According to revTPSS, orthorhombic Cs2TeSe2 [Cmc21] has an electron effective mass of 0.50 m₀.
At the GGA-PBE level, rhombohedral PbCdSSe [R3m] shows an electron effective mass of 0.28 m₀.
At the PBE+D3(BJ) level, CdZnAs2S6 [C2] shows an electron effective mass of 0.24 m₀.
According to DFT-LDA, monoclinic MgSiO3 [C2/m] has an electron effective mass of 0.41 m₀.
According to LDA+SOC, Na3BSe3 [C2/c] has an electron effective mass of 1.32 m₀.
At the PBE+D3(BJ) level, a 2D sheet of 4H-CdI2 [P63mc] (1-layer) shows an electron effective mass of 0.47 m₀.
At the PBE+D3(BJ) level, trigonal Al6In2Te2Se3S3 [P3m1] shows an electron effective mass of 0.93 m₀.
At the PBE+D3(BJ) level, monoclinic As2Se2S [C2/m] shows an electron effective mass of 0.27 m₀.